crystal  space group  system  theory  remark  result
melt-quenched amorphous InGaZnO4 (quench rate 3 K/ps)  -  metal with a share of the trapped electrons at an O vacancy holding one H (charge -1; with two electrons trapped on metals)  LAK on r²SCAN geometries  such values missed their lab check; a learned potential made the glass; most sites may ionize in a larger cell; some sites include a lasting rearrangement of the glass; most sites are probably less stable than at charge +1  ⁷¹Ga QCC magnitude (C_Q), avg. of 14 sites where the metal is Ga 24.0 MHz; absolute ⁷¹Ga C_Q (lowest of 14 sites where that metal is Ga) 9.8 MHz; magnitude of the strongest ⁷¹Ga NMR quadrupolar coupling C_Q among 14 such Ga sites 51.9 MHz; site-to-site variation (1σ) in the magnitude of the ⁷¹Ga nuclear quadrupole coupling constant C_Q among 14 gallium sites 10.7 MHz
3C-SiC (F-43m) containing 1.5×10²¹ cm⁻³ of substitutional P_Si (3.12% of the Si sublattice)  -  periodic array of neutral dopants, at the undoped r2SCAN lattice, site symmetry -43m  r2SCAN  not checked against measurements  mean nearest-neighbour distance of phosphorus 1.826 Å; magnitude of the P off-centring from the lattice site 0.00 Å; mean radius R_1 of the replaced atom's first coordination shell in the dopant-free host 1.887 Å
reaction ScBr* → Sc* + Br* on Al/Sc-terminated Al3Sc(111) precovered with 13.8 Al per nm²  -  1.16 nm² cell  rev-vdW-DF2  this method missed its lab check on clean surfaces' barriers  energy barrier for the surface reaction from the adsorbed initial state 1.23 eV; reverse activation barrier from the separately adsorbed products 0.11 eV; E_TS(covered) − E_TS(clean), both relative to the gas phase 0.66 eV
clean Si(100)-p(2×2) with buckled dimers  -  surface Si atom (bonded to 3 Si, and to C of the adsorbate; 0.3 Å below the adsorbate-free surface's top heavy atom) beside intact adsorbed RuCp2, coverage 0.85 per nm²  HSE06 ΔSCF on r²SCAN+rVV10 geometries  its lab check passed, but had no case like this; partly dissociated, with a bond stretched by over 18%  BE(Si 2p3/2) relative to E_vac of the surface prior to adsorption (single-line experimental calibration) 104.12 eV; Si 2p3/2 binding energy shift relative to the substrate peak -0.17 eV
S on Ga's site in free-standing monolayer GaS  -  -  r²SCAN+rVV10+SOC  such values missed their lab check  (0/+) level relative to the valence band maximum 0.27 eV; (0/+) level's depth below the conduction band minimum 2.53 eV; charge-state transition energy E(+1/0) on the absolute vacuum scale -6.22 eV; (-/0) level relative to the valence band maximum 0.95 eV; (-/0) level's depth below the conduction band minimum 1.85 eV; charge-state transition energy E(0/-1) on the absolute vacuum scale -5.54 eV
the reaction TiI2* → TiI* + I* on Al-terminated Al3Ti(110)  -  -  RPBE//rev-vdW-DF2  the program warned about an electronic state  energy barrier for the surface reaction from the adsorbed initial state 0.60 eV
Ge dangling bond with mixed back-bonding (two Si, one Ge) near SiO2-covered relaxed Si0.5Ge0.5(001)  -  0.5 Å into the Si0.5Ge0.5 from interface 2, total charge 0, reaction: Ge• + H2 → Ge-H + H  RPBE  one path at one site in one model; the released atom ends up bonded, not free; the reactants have a lower arrangement; the same calculation in HSE06 missed its lab check  forward barrier height 0.20 eV; reaction energy (negative = exothermic) -0.55 eV
HfZrO4  P-1, triclinic  Ge replacing Hf, an ordered alloy  r²SCAN with HSE06 band edges  such peaks were too low in GaN  PL peak position for radiative hole capture by the -2 charge state 2.45 eV